[DFT (PBEsol)] Nb4CoNi3Si4 (Pm): ΔEf = -0.8 eV per atom
[MACE-MPA-0 (machine-learned potential)] Co9AgCu2 (No. 2), P-1 order with 67% unlike pairs: ΔEf = 0.2 eV per atom
[hybrid DFT (HSE06)] MgHg2Pb2Te5 (No. 44): ΔEf = -0.4 eV per atom
[DFT (r2SCAN)] CaRu2BGe2 (No. 123): ΔEf = -0.5 eV per atom